Simulation summary

Calculations on a sliding vdW heterobilayer (top layer PtSe2, bottom layer HfS2, 0° twist, initial stacking AbC AbC, final stacking AbC BcA) (anion positions in capital letters, lowest plane first, strained to remove the lattice mismatch) with LDA (remark: not checked against measurements) yield a peak interlayer shear stress (out of AbC AbC stacking) of 609 MPa.
With LDA, we obtain for a bilayer of MoSSe (Se-Mo-S from the bottom) on WSe2 sliding from AbA BaB to AbA CbC stacking (anion positions in capital letters, lowest plane first, strained to remove the lattice mismatch) (remark: not checked against measurements) a maximum interlayer shear traction on sliding away from AbA BaB stacking of 877 MPa.
Calculations on an antiparallel bilayer of SnSe2 on HfSe2 sliding from AbC AcB to AbC BaC stacking (sites lettered from the bottom, anions in capitals, strained to a common lattice) with LDA (remark: not checked against measurements) yield a peak interlayer shear stress (out of AbC AcB stacking) of 422 MPa.
Calculations on an R-type MoSe2 homobilayer switching from AbA BcB to AbA CaC stacking by interlayer sliding (strain: -2% biaxial, stacking order: bottom → top, anions: uppercase) with r²SCAN+rVV10 (remark: not checked against measurements) yield a maximum interfacial shear stress between the sliding layers of 407 MPa, a C11 component of the monolayer's 2D stiffness tensor of 139.7 N/m and a C12 component of the monolayer's 2D stiffness tensor of 30.8 N/m.
With r²SCAN+rVV10, we obtain for a bilayer of α-In2Se3-type Ga2S3 (fourfold side down) sliding from AbBcA BcCaB to AbBcA CaAbC stacking (atomic planes listed from the bottom, A/B/C for anions and a/b/c for cations) (remark: not checked against measurements; the shear stress is rough) a peak interlayer shear stress (out of AbBcA BcCaB stacking) of 314 MPa.
With r²SCAN+rVV10, we obtain for a parallel bilayer of InSe sliding from AbbA BccB to AbbA CaaC stacking (at +1% biaxial strain, sites lettered from the bottom, anions in capitals) (remark: not checked against measurements) a maximum interfacial shear stress between the sliding layers of 311 MPa, a C11 component of the monolayer's 2D stiffness tensor of 56.5 N/m and a C12 component of the monolayer's 2D stiffness tensor of 15.6 N/m.
Calculations on an antiparallel bilayer of CdI2-type PbCl2 on InSe sliding from AbbA BaC to AbbA CbA stacking (anion positions in capital letters, lowest plane first, strained to remove the lattice mismatch) with LDA (remark: not checked against measurements) yield a peak interlayer shear stress (out of AbbA BaC stacking) of 291 MPa.
With r²SCAN+rVV10, we obtain for the PtS2-on-GaS bilayer (parallel, AbbA BcA → AbbA CaB sliding) (anion positions in capital letters, lowest plane first, strained to remove the lattice mismatch) (remark: not checked against measurements; the shear stress is rough) a peak interlayer shear stress (out of AbbA BcA stacking) of 405 MPa.
Calculations on a parallel bilayer of GaS on H-MoTe2 sliding from AbA BccB to AbA CaaC stacking (anion positions in capital letters, lowest plane first, strained to remove the lattice mismatch) with r²SCAN+rVV10 (remark: not checked against measurements; the shear stress is rough) yield a peak interlayer shear stress (out of AbA BccB stacking) of 384 MPa.
Calculations on a bilayer of MoSSe (S-Mo-Se from the bottom) sliding from AbA BcB to AbA CaC stacking (sites lettered from the bottom, anions in capitals) with LDA (remark: not checked against measurements) yield a peak interlayer shear stress (out of AbA BcB stacking) of 771 MPa.
With LDA, we obtain for a bilayer of WSSe (S-W-Se from the bottom) sliding from AbA BaB to AbA CbC stacking (atomic planes listed from the bottom, A/B/C for anions and a/b/c for cations) (remark: not checked against measurements) a maximum interlayer shear traction on sliding away from AbA BaB stacking of 804 MPa.
Calculations on an R-type MoS2 homobilayer switching from AbA BcB to AbA CaC stacking by interlayer sliding (strain: +2% biaxial, stacking order: bottom → top, anions: uppercase) with r²SCAN+rVV10 (remark: not checked against measurements) yield a maximum interfacial shear stress between the sliding layers of 468 MPa, a C11 component of the monolayer's 2D stiffness tensor of 125.4 N/m and a C12 component of the monolayer's 2D stiffness tensor of 31.9 N/m.
Calculations on antiparallel bilayer SnS2 sliding from AbC AcB to AbC BaC stacking (strain: -4% biaxial, stacking order: bottom → top, anions: uppercase) with r²SCAN+rVV10 (remark: not checked against measurements) yield a maximum interfacial shear stress between the sliding layers of 300 MPa, a C11 component of the monolayer's 2D stiffness tensor of 110.2 N/m and a C12 component of the monolayer's 2D stiffness tensor of 31.9 N/m.
With r²SCAN+rVV10, we obtain for antiparallel bilayer HfS2 sliding from AbC AcB to AbC BaC stacking (strain: +4% biaxial, stacking order: bottom → top, anions: uppercase) (remark: not checked against measurements) a maximum interfacial shear stress between the sliding layers of 246 MPa, a C11 component of the monolayer's 2D stiffness tensor of 71.2 N/m and a C12 component of the monolayer's 2D stiffness tensor of 7.5 N/m.
With LDA, we obtain for an antiparallel PtSe2/ZrS2 heterobilayer (PtSe2 on top) sliding from AbC AcB to AbC BaC stacking (anion positions in capital letters, lowest plane first, strained to remove the lattice mismatch) (remark: not checked against measurements) a peak interlayer shear stress (out of AbC AcB stacking) of 437 MPa.
Calculations on a bilayer of GaSe-type In2SSe (Se-In-In-S from the bottom) on InSe sliding from AbbA BccB to AbbA CaaC stacking (sites lettered from the bottom, anions in capitals, strained to a common lattice) with LDA (remark: not checked against measurements) yield a peak interlayer shear stress (out of AbbA CaaC stacking) of 342 MPa.
Calculations on a parallel bilayer of PtSe2 on HfSe2 sliding from AbC AbC to AbC BcA stacking (sites lettered from the bottom, anions in capitals, strained to a common lattice) with LDA (remark: not checked against measurements) yield a peak interlayer shear stress (out of AbC AbC stacking) of 864 MPa.